Computed values

According to transition-state theory on ωB97M-V//r2SCAN+rVV10, methylsilane adsorbed on a-Si2N2O (NH2: 1.7 nm⁻², OH: 3.4 nm⁻², NH: 3.4 nm⁻²) (1.18 nm² cell, gas at 10 Pa) (remark: not checked against measurements; one patch of a glass that a learned potential made; the slab has a lower form) has a log10 of the equilibrium fractional coverage by the intact molecule, ignoring reactions (250 °C) of -7.3.
At the rev-vdW-DF2 with spin-orbit coupling level, a parallel bilayer of MoSe2 in AbA BcB stacking (under a vertical pressure of 0.5 GPa, sites lettered from the bottom, anions in capitals) (remark: not checked against measurements) shows a valence band maximum relative to the vacuum above (at Γ) of -5.319 eV, a share of the valence band maximum on layer 1 from the bottom of 47 %, a share of the valence band maximum on layer 2 from the bottom of 53 %, a conduction band minimum relative to the vacuum above (at 0.56 of the way from Γ to K) of -4.212 eV, a share of the conduction band minimum on layer 1 from the bottom of 59 % and a share of the conduction band minimum on layer 2 from the bottom of 41 %.
According to ωB97X-D3(BJ), gaseous RhCp(C2H4)2⁻ (doublet, anion of: (cyclopentadienyl)bis(ethylene)rhodium) (remark: the ion is at best metastable) has a zero-point energy of 5.125 eV.
According to r²SCAN, AlN (wurtzite), Ca content 16.7% and Ta content 8.33% of cation sites (stress-free, one quasi-random Al36Ca8Ta4N48 cell) (remark: not checked against measurements) has a lattice constant a of 3.248 Å and a lattice constant c of 5.125 Å.
At the rev-vdW-DF2 level, a Me-amd adlayer on Rh(111) (1.01 nm² cell, Me-amd: N,N'-dimethylacetamidinate) (remark: the surface itself rearranges; at best metastable in rev-vdW-DF2; a forced packing, past saturation) shows a work function (5.0 per nm²) of 2.87 eV and a mean Bader charge per adsorbate (5.0 per nm²) of -0.37 e.
According to RPBE ΔSCF on r2SCAN+rVV10 geometries, a Si atom (in C3H9Si; bonded to 3 C, and to O of the surface) of reacted SiMe3Cl (split into C3H9Si (on O) and Cl (on Mo)) on Mo(110)-(2×1)-O (θ = 1/2, 3-fold hollow sites) (coverage 0.89 per nm²) (remark: its lab check passed, but had no case like this; other products may be lower) has a core-level Si 2p3/2 binding energy (from the Fermi level, calibrated to one measured line) of 100.87 eV.
At the ωB97M-V/C-PCM//B3LYP-D4 level, oxidative attack of aqueous HO2⁻ on the Si–H bond of Si(OH)F2-H (3 further explicit waters, etchant at 1 mol/L, multistep oxidation) (remark: this method missed its lab check; probably too high, as this functional overestimates saddles with a long O-O bond) shows a Gibbs energy of the second transition state relative to the separated reactants (H-O forms, Si-H breaks, O-O breaks and H transfer, 25 °C) of 23.7 kJ/mol.
At the harmonic transition-state theory on RPBE//rev-vdW-DF2 level, the decomposition of surface-bound NH2 to surface-bound NH and hydrogen adatom on Ni(111) shows a log10 of the forward rate constant in s⁻¹ (200 °C) of 5.7, a log10 of the forward rate constant in s⁻¹ (300 °C) of 7.0, a log10 of the forward rate constant in s⁻¹ (400 °C) of 8.0 and a log10 of the backward rate constant in s⁻¹ (300 °C, per site at unit coverages) of 4.3.
At the GGA-PBEsol level, alpha-BaAl2Ge2 (r2SCAN structure, axes b < a < c) shows a mean Fermi velocity of 4.35 ×10⁵ m/s.
According to HSE06 + transition-state theory with a kT/h prefactor, V_O near the Si4O5N2/Si(001) interface (0.8 Å into the amorphous Si4O5N2 from interface 1, total charge +1, reaction: among the atoms of Si-H-Si, a step that breaks Si-H and forms N-H) (remark: one path at one site in one model; a more direct path may be much lower; not checked against measurements) has a log10 of the zero-point-corrected forward rate per second (at 125 °C) of -25.5, a log10 of the zero-point-corrected forward rate per second (at 400 °C) of -9.6, a log10 of the zero-point-corrected reverse rate per second (at 125 °C) of -7.0 and a log10 of the zero-point-corrected reverse rate per second (at 400 °C) of 1.4.
According to RPBE ΔSCF on r2SCAN+rVV10 geometries, a C atom (bonded to 2 F and C, and to Ir of the surface; one of 2 alike) of intact adsorbed hexafluorobutadiene on bare Ir(111) surface (coverage 0.98 per nm²) (remark: its lab check passed, but had no case like this) has a core-level C 1s binding energy (from the Fermi level, calibrated to one measured line) of 287.17 eV.
At the rev-vdW-DF2 level, an adlayer of (CH3)3CN on Si-terminated tetragonal MoSi2(112) (1.65 nm² cell) (remark: not checked against measurements; the surface itself rearranges; at best metastable in rev-vdW-DF2; a forced packing, past saturation) shows a mean formation energy per adsorbate (4.8 per nm², against CH4(g), NH3(g) and H2(g)) of 3.10 eV.
According to LC-ωPBE-D3(BJ)/SMD//B3LYP-D4, the aqueous-phase reaction between Cl2 and SiH2(SiH3)2 forming HCl and SiHCl(SiH3)2 (undissociated molecules at 1 mol/L in pure water, no explicit solvent) (remark: checked against only a few measurements) has a Gibbs energy of reaction at 25 °C of -276.9 kJ/mol.
According to ωB97M-V//r2SCAN+rVV10, the etch step (*N)2(*NH)SiF + ClF3(g) → (*N)2SiF2 + *NH(ClF2) (ClF3 breaking the Si-N back bond (to *NH)) on β-Si3N4(0001) passivated by 6.0 NH2 and 6.0 NH per nm² (1.50 nm² cell) (remark: not checked against measurements) has a reaction energy (from the separated reactants to the product) of 1.45 eV.
According to rev-vdW-DF2//r2SCAN+rVV10, the reaction Ru(PhEt)(Et-chd) → Ru(PhEt)* + Et-chd (Ru(PhEt)(Et-chd) = (1-ethyl-1,4-cyclohexadiene)(ethylbenzene)ruthenium) on Cu2O(100) with 5.6×10¹⁴ cm⁻² bridging OH (copper native oxide model) (1.43 nm² cell) (remark: r2SCAN+rVV10 missed its lab check on barriers; a higher saddle may lie on the way; a lower path may exist; crowded by its periodic images) has an activation barrier (from the adsorbed state) of 2.54 eV.
At the LAK on r2SCAN geometries level, an O atom (neighbours Ga at 1.84 Å (which has 3 O), Ga at 1.88 Å (4 O), Zn at 2.06 Å (4 O); 2.85 Å from the defect) at an O vacancy (charge +1; the missing O was bonded to 1 Ga and 2 Zn; nearest metals Ga at 1.8 Å, Zn at 2.0 Å, Zn at 2.2 Å, Zn at 3.0 Å and Ga at 3.6 Å) in a-InGaZnO4 at a low density of 5.24 g/cm³ (remark: not checked against measurements; a learned potential made the glass; this form is never the stable one in HSE06) shows an isotropic ¹⁷O hyperfine coupling of -58.2 MHz, a principal ¹⁷O hyperfine value (smallest in size) of -51.8 MHz, a principal ¹⁷O hyperfine value (middle in size) of -51.9 MHz and a principal ¹⁷O hyperfine value (largest in size) of -70.8 MHz.
At the scalar-relativistic r2SCAN level, the isolated neutral F–Rh diatomic system (lowest electronic state found, positive if the Rh end is positive) shows a dipole moment (0.5 Å apart) of -2.00 D, a dipole moment (0.6 Å apart) of -1.34 D, a dipole moment (0.7 Å apart) of -2.04 D, a dipole moment (0.8 Å apart) of -2.94 D, a dipole moment (0.9 Å apart) of -3.58 D and a dipole moment (1 Å apart) of -3.46 D.
According to PBEsol ΔSCF on r2SCAN+rVV10 geometries, a Cl atom (bonded to 3 Ru of the surface) of the adsorbed product of the step MoO2Cl2 → MoO2Cl* + Cl* on bare Ru(0001) surface (coverage 0.99 per nm²) (remark: its lab check passed, but had no case like this; the product may have lower forms) has a core-level Cl 2p3/2 binding energy (from the Fermi level, calibrated to one measured line) of 198.92 eV.
According to r²SCAN, Ge (Fd-3m) with Te on 3.12% of the Ge sites (1.4×10²¹ cm⁻³) (periodic array of neutral dopants, at the undoped r2SCAN lattice) (remark: rough, as the carriers share unlike valleys) has a mean linear lattice strain if the cell were freed of 0.950 % and a linear lattice strain per dopant density of 6.95 Å³.
According to r2SCAN with HSE06 band edges + a polaron self-interaction correction, Ga substituting for Zr (GaZr) in triclinic HfZrO4 [P-1] (an ordered alloy) (remark: a charge may not be stable; the host's gap may be too narrow; the carriers probably lie mostly on the host's atoms; this method missed its lab check) has a transition level above valence band (+1/0) of 0.93 eV, a transition level below conduction band (+1/0) of 4.45 eV, a transition level above valence band (0/-1) of 1.05 eV and a transition level below conduction band (0/-1) of 4.33 eV.
According to rev-vdW-DF2, CCHCHCHC(ads) on Al3Ti(110) with Al termination has a shortest bond from adsorbate C to surface Ti of 1.99 Å, a shortest bond from adsorbate C to surface Al of 2.12 Å, a longest C-C bond length within the adsorbate of 1.46 Å and a longest C-H bond length within the adsorbate of 1.10 Å.
At the PBE0-D3(BJ) level, the gas-phase reaction [B(NEtMe)3]2 → 2 B(NEtMe)3 (remark: not checked against measurements; a species has a lower, rearranged form; the dimer is a loose pair) shows a dissociation enthalpy at 298 K of 26.3 kJ/mol and a reaction entropy at 298 K and 1 bar of 176 J/(mol K).
According to scalar-relativistic r2SCAN, the isolated neutral O–Se diatomic system (lowest electronic state found, spin-unrestricted) has a net number of unpaired spins (0.45 Å apart) of 2, a net number of unpaired spins (0.5 Å apart) of 0.00, a net number of unpaired spins (0.6 Å apart) of 0.00, a net number of unpaired spins (0.7 Å apart) of 2, a net number of unpaired spins (0.8 Å apart) of 2 and a net number of unpaired spins (0.9 Å apart) of 2.
At the ωB97M-V/SMD//B3LYP-D4 with no outer waters level, aqueous [Fe(C2H6NO)(H2O)4]²⁺ (octahedral, sextet, ligand bound by 1 alcohol O and 1 amine N; ligand, in any protonation state: ethanolamine) shows a HOMO energy of -10.327 eV, a LUMO energy (may be a diffuse state) of -1.245 eV, a continuum solvation energy of -905.1 kJ/mol and a dipole moment (about the center of mass) of 11.09 D.